monoclinic NaAg2SnF8 (space group P2/m, no. 10) was studied in HSE06, where its calculated E_g (direct) equals 1.22 eV and its calculated band-gap energy (incl. SOC) equals 1.18 eV.
trigonal AcNiReO6 (space group P312, no. 149) was studied in HSE06, where its calculated E_g (direct) equals 2.37 eV and its calculated band-gap energy (incl. SOC) equals 2.29 eV.
Within HSE06, rhombohedral PaHTeS (space group R3m, no. 160) is found to have a calculated E_g (direct) of 2.05 eV, a calculated band-gap energy (incl. SOC) of 1.33 eV and a calculated direct band gap with SOC of 1.68 eV.
monoclinic RbNaAgCl3 (space group P2_1/m, no. 11) was studied in r2SCAN+rVV10, where its calculated E_g (direct) equals 2.97 eV.